DFT results

| Crystal | Space group | Case | Functional | Remark | Electron affinity [eV] | observed |
|---|---|---|---|---|---|---|
| (100)-oriented ZrO₂ surface | No. 29 | 10.6 Å thick film | AM05 | - | 3.12 | ZrO2 (phase not stated): electron affinity 2.07 eV |
| (112̄0)-oriented SrMg₂N₂ surface | No. 164 | 7.3 Å thick film | DFT (PBE) | - | 2.71 | - |
| (010)-oriented Hg₂Zn₃S₄Se surface | No. 44 | 4.0 Å thick film | DFT (PBEsol) | - | 3.79 | - |
| YOI | P4/nmm | sheet, 2 layers | DFT-LDA | - | 3.12 | - |
| (110)-oriented chalcopyrite CuInS₂ surface | No. 122 | 7.9 Å thick film | PBE+D3 | - | 4.41 | CuInS2 (chalcopyrite, I-42d): electron affinity 4.04 eV |
| (101̄0)-oriented SnSi₃ surface | No. 164 | 14.0-Å-thick slab passivated with hydrogen | DFT (PBE) | - | 3.99 | - |
| (010)-oriented orthorhombic Ag₂SO₄ surface | - | 11.3 Å thick film | r2SCAN meta-GGA | - | 4.68 | - |
| BiSb₅Se₃Te₆ | No. 8 | free-standing 2D crystal, 2-layer slab | DFT-LDA | - | 4.48 | - |
| In₂TeSe | - | free-standing 2D crystal | PBE+D3(BJ) | doubtful | 4.09 | - |
| (112̄0)-oriented CdZnS₂ surface | No. 156 | 5.9 Å thick film | HSE06@PBE | - | 3.51 | - |
| ZnAl2P2I2 | - | sheet | DFT (PBE) | doubtful | 3.33 | - |
| (010)-oriented Ge₃Si surface | No. 44 | 6.5-Å-thick slab passivated with hydrogen | DFT (PBEsol) | - | 3.66 | - |
| (112̄0)-oriented TlInS₂-II surface | No. 166 | 7.7 Å thick film | DFT (PBEsol) | - | 4.58 | - |
| (110)-oriented rock-salt LiCl surface | No. 225 | 19.7 Å thick film | r2SCAN meta-GGA | - | 1.09 | - |
| Sb2Te2Se | - | sheet | PBE+D3 | - | 4.13 | - |
| CdHgZnSe3 | P3m1 | (11-20) surface, 4.3 Å film | DFT (PBE) | - | 3.99 | - |
| WMoSe₄ | No. 59 | free-standing 2D crystal, thickness 1 layer | PBE+D3(BJ) | - | 3.66 | - |
| LiNbO2 | P63/mmc | (11-20) surface, 7.3 Å film | HSE06@PBE | - | 2.29 | - |
| GeS | - | neutral Ge-on-S antisite in a sheet, periodic cell with 32 atoms | PBE+D3 | - | 4.21 | - |
| BN | - | Se substituting for N in a sheet, on 1 of 16 sublattice sites | HSE06 hybrid DFT | doubtful | 2.11 | - |
| (0001)-oriented SnO₂ surface | No. 154 | 6.3 Å thick film | SCAN | - | 6.39 | SnO2 (P42/mnm): electron affinity 4.5 eV |
| (112̄0)-oriented CdZnSe₂ surface | No. 156 | 4.1 Å thick film | DFT (PBE) | - | 3.54 | - |
| α-PbO2-type GeO2 | Pbcn | (100) surface, 6.5 Å film | PBE+D3(BJ) | - | 6.24 | - |
| CdHgZnS3 | P3m1 | (11-20) surface, 4.0 Å film | DFT (PBE) | - | 3.94 | - |